TiLu2MgO6 (space group P21/c); r²SCAN50; theoretical max. energy gap near EF: 8.531 eV; theoretical HOMO-LUMO energy gap ΔEHL: 8.531 eV
AlIn5P3Sb3 (space group Cm); r2SCAN; theoretical max. energy gap near EF: 0.307 eV; theoretical HOMO-LUMO energy gap ΔEHL: 0.307 eV
Cd5Pb3S6Te2 (space group Cm), neutral vacant Cd site (Vac_Cd) (site 4 of 5), 32 atoms per supercell; LDA; theoretical max. energy gap near EF: 1.052 eV; theoretical HOMO-LUMO energy gap ΔEHL: 1.052 eV
HfY2MgO6 (space group P21/c); r²SCAN0; theoretical max. energy gap near EF: 7.618 eV; theoretical HOMO-LUMO energy gap ΔEHL: 7.618 eV